{"compound": "Y₄Sr₂Sb₃N₂", "space_group": "No. 139", "method": "r²SCAN+rVV10", "reflectance at a wavelength of 450 nm [%]": 33, "reflectance at a wavelength of 550 nm [%]": 29, "reflectance at a wavelength of 633 nm [%]": 30, "reflectance at a wavelength of 650 nm [%]": 31}
{"compound": "LaPd3Ga9", "space_group": "C2/m", "method": "r²SCAN", "reflectance at a wavelength of 450 nm [%]": 63, "reflectance at a wavelength of 550 nm [%]": 66, "reflectance at a wavelength of 633 nm [%]": 68, "reflectance at a wavelength of 650 nm [%]": 68}
{"compound": "GaAgLa", "space_group": "No. 12", "method": "r²SCAN", "reflectance at a wavelength of 450 nm [%]": 48, "reflectance at a wavelength of 550 nm [%]": 55, "reflectance at a wavelength of 633 nm [%]": 56, "reflectance at a wavelength of 650 nm [%]": 55}
{"compound": "Cu₂SrAs₂", "space_group": "No. 129", "method": "r²SCAN", "reflectance at a wavelength of 450 nm [%]": 38, "reflectance at a wavelength of 550 nm [%]": 28, "reflectance at a wavelength of 633 nm [%]": 33, "reflectance at a wavelength of 650 nm [%]": 37}
{"compound": "ZnIrCa₂", "space_group": "No. 38", "method": "r²SCAN", "reflectance at a wavelength of 450 nm [%]": 48, "reflectance at a wavelength of 550 nm [%]": 52, "reflectance at a wavelength of 633 nm [%]": 54, "reflectance at a wavelength of 650 nm [%]": 55}
{"compound": "MnRhCu2", "space_group": "P4/mmm", "method": "r²SCAN", "reflectance at a wavelength of 450 nm [%]": 62, "reflectance at a wavelength of 550 nm [%]": 61, "reflectance at a wavelength of 633 nm [%]": 62, "reflectance at a wavelength of 650 nm [%]": 62}
{"compound": "MgPd2Al5", "space_group": "Immm", "method": "r²SCAN", "reflectance at a wavelength of 450 nm [%]": 63, "reflectance at a wavelength of 550 nm [%]": 61, "reflectance at a wavelength of 633 nm [%]": 61, "reflectance at a wavelength of 650 nm [%]": 61}
{"compound": "Pd₂TmSi₂", "space_group": "No. 139", "method": "r²SCAN", "reflectance at a wavelength of 450 nm [%]": 44, "reflectance at a wavelength of 550 nm [%]": 53, "reflectance at a wavelength of 633 nm [%]": 59, "reflectance at a wavelength of 650 nm [%]": 59}
{"compound": "GaCuPd", "space_group": "No. 12", "method": "r²SCAN", "reflectance at a wavelength of 450 nm [%]": 46, "reflectance at a wavelength of 550 nm [%]": 57, "reflectance at a wavelength of 633 nm [%]": 61, "reflectance at a wavelength of 650 nm [%]": 62}
{"compound": "CuRh₄Ca₂Sb₃", "space_group": "No. 115", "method": "r²SCAN", "reflectance at a wavelength of 450 nm [%]": 50, "reflectance at a wavelength of 550 nm [%]": 51, "reflectance at a wavelength of 633 nm [%]": 53, "reflectance at a wavelength of 650 nm [%]": 55}
{"compound": "Rh3Zn", "space_group": "C2/m", "method": "r²SCAN", "reflectance at a wavelength of 450 nm [%]": 69, "reflectance at a wavelength of 550 nm [%]": 70, "reflectance at a wavelength of 633 nm [%]": 72, "reflectance at a wavelength of 650 nm [%]": 72}
{"compound": "ordered ScAs₀.₅P₀.₅", "space_group": "No. 123", "method": "r²SCAN", "reflectance at a wavelength of 450 nm [%]": 40, "reflectance at a wavelength of 550 nm [%]": 41, "reflectance at a wavelength of 633 nm [%]": 42, "reflectance at a wavelength of 650 nm [%]": 43}
{"compound": "ZnPt₈Ba₃", "space_group": "No. 160", "method": "r²SCAN", "reflectance at a wavelength of 450 nm [%]": 49, "reflectance at a wavelength of 550 nm [%]": 57, "reflectance at a wavelength of 633 nm [%]": 57, "reflectance at a wavelength of 650 nm [%]": 57}
{"compound": "TiAs2", "space_group": "Pnma", "method": "r²SCAN", "reflectance at a wavelength of 450 nm [%]": 56, "reflectance at a wavelength of 550 nm [%]": 55, "reflectance at a wavelength of 633 nm [%]": 54, "reflectance at a wavelength of 650 nm [%]": 54}
{"compound": "Zintl phase TlNa", "method": "r²SCAN", "reflectance at a wavelength of 450 nm [%]": 64, "reflectance at a wavelength of 550 nm [%]": 69, "reflectance at a wavelength of 633 nm [%]": 74, "reflectance at a wavelength of 650 nm [%]": 75}
{"compound": "BiInS2", "space_group": "R-3m", "method": "r²SCAN+rVV10", "reflectance at a wavelength of 450 nm [%]": 58, "reflectance at a wavelength of 550 nm [%]": 59, "reflectance at a wavelength of 633 nm [%]": 55, "reflectance at a wavelength of 650 nm [%]": 54}
{"compound": "Cu7Ag", "space_group": "Cmmm", "method": "r²SCAN", "reflectance at a wavelength of 450 nm [%]": 57, "reflectance at a wavelength of 550 nm [%]": 66, "reflectance at a wavelength of 633 nm [%]": 72, "reflectance at a wavelength of 650 nm [%]": 75}
{"compound": "LaPTe", "space_group": "Pnma", "method": "r²SCAN+rVV10", "reflectance at a wavelength of 450 nm [%]": 43, "reflectance at a wavelength of 550 nm [%]": 38, "reflectance at a wavelength of 633 nm [%]": 38, "reflectance at a wavelength of 650 nm [%]": 38}
{"compound": "RhTcLaSi₂", "space_group": "No. 119", "method": "r²SCAN", "reflectance at a wavelength of 450 nm [%]": 44, "reflectance at a wavelength of 550 nm [%]": 51, "reflectance at a wavelength of 633 nm [%]": 51, "reflectance at a wavelength of 650 nm [%]": 50}
{"compound": "AlGaCoFe", "space_group": "No. 119", "method": "r²SCAN", "reflectance at a wavelength of 450 nm [%]": 44, "reflectance at a wavelength of 550 nm [%]": 49, "reflectance at a wavelength of 633 nm [%]": 55, "reflectance at a wavelength of 650 nm [%]": 55}
{"compound": "Zn₂Au₅Pd₅", "space_group": "No. 12", "method": "r²SCAN", "reflectance at a wavelength of 450 nm [%]": 52, "reflectance at a wavelength of 550 nm [%]": 57, "reflectance at a wavelength of 633 nm [%]": 61, "reflectance at a wavelength of 650 nm [%]": 62}
{"compound": "Al₅IrLa", "space_group": "No. 123", "method": "r²SCAN", "reflectance at a wavelength of 450 nm [%]": 48, "reflectance at a wavelength of 550 nm [%]": 47, "reflectance at a wavelength of 633 nm [%]": 53, "reflectance at a wavelength of 650 nm [%]": 53}
{"compound": "Ga₂Ni₃Ca₂", "space_group": "No. 12", "method": "r²SCAN", "reflectance at a wavelength of 450 nm [%]": 44, "reflectance at a wavelength of 550 nm [%]": 50, "reflectance at a wavelength of 633 nm [%]": 57, "reflectance at a wavelength of 650 nm [%]": 57}
{"compound": "Y3Rh2PtSn3", "space_group": "P-62m", "method": "r²SCAN", "reflectance at a wavelength of 450 nm [%]": 48, "reflectance at a wavelength of 550 nm [%]": 51, "reflectance at a wavelength of 633 nm [%]": 48, "reflectance at a wavelength of 650 nm [%]": 48}
{"compound": "Ag₂CaSb₂", "space_group": "No. 63", "method": "r²SCAN", "reflectance at a wavelength of 450 nm [%]": 37, "reflectance at a wavelength of 550 nm [%]": 44, "reflectance at a wavelength of 633 nm [%]": 54, "reflectance at a wavelength of 650 nm [%]": 57}
{"compound": "Mg2Ga2Al3", "space_group": "C2/m", "method": "r²SCAN", "reflectance at a wavelength of 450 nm [%]": 80, "reflectance at a wavelength of 550 nm [%]": 75, "reflectance at a wavelength of 633 nm [%]": 71, "reflectance at a wavelength of 650 nm [%]": 70}
{"compound": "MnTbSi", "space_group": "No. 129", "method": "r²SCAN", "reflectance at a wavelength of 450 nm [%]": 46, "reflectance at a wavelength of 550 nm [%]": 49, "reflectance at a wavelength of 633 nm [%]": 50, "reflectance at a wavelength of 650 nm [%]": 50}
{"compound": "Ga₄Pd₂Mg₃", "space_group": "No. 12", "method": "r²SCAN", "reflectance at a wavelength of 450 nm [%]": 61, "reflectance at a wavelength of 550 nm [%]": 63, "reflectance at a wavelength of 633 nm [%]": 65, "reflectance at a wavelength of 650 nm [%]": 65}
{"compound": "La2Zr3Zn2", "space_group": "R3m", "method": "r²SCAN", "reflectance at a wavelength of 450 nm [%]": 60, "reflectance at a wavelength of 550 nm [%]": 61, "reflectance at a wavelength of 633 nm [%]": 60, "reflectance at a wavelength of 650 nm [%]": 60}
{"compound": "Al₄Zn₃", "space_group": "No. 191", "method": "r²SCAN", "reflectance at a wavelength of 450 nm [%]": 90, "reflectance at a wavelength of 550 nm [%]": 90, "reflectance at a wavelength of 633 nm [%]": 90, "reflectance at a wavelength of 650 nm [%]": 90}
{"compound": "In₄Pt₂LaCa", "space_group": "No. 38", "method": "r²SCAN", "reflectance at a wavelength of 450 nm [%]": 56, "reflectance at a wavelength of 550 nm [%]": 51, "reflectance at a wavelength of 633 nm [%]": 52, "reflectance at a wavelength of 650 nm [%]": 53}
{"compound": "Pd₈Mg₂As", "space_group": "No. 71", "method": "r²SCAN", "reflectance at a wavelength of 450 nm [%]": 53, "reflectance at a wavelength of 550 nm [%]": 58, "reflectance at a wavelength of 633 nm [%]": 61, "reflectance at a wavelength of 650 nm [%]": 61}